Computed values

According to BEEF-vdW, monoclinic MnIrO4 (manganese iridium oxide) in P21 (on the lattice of MnCoO4) has a mean density of states in a window of roughly ±0.4 eV centred on E_F of 0.508 states/eV per atom, a degree of spin polarisation around E_F of 6.96 % and a maximum spin magnetic moment on a single atom of 2.730 μB.

According to r2SCAN meta-GGA, triclinic intermetallic La4Pd3Rh in P-1 (+2% biaxial strain in the (001) plane, other dimensions held) has a mean density of states in a window of roughly ±0.4 eV centred on E_F of 0.698 states/eV per atom, an elastic strain energy of 9.418 meV atom⁻¹ and an average of the two in-plane principal stresses (tension taken as positive) of 2.844 GPa.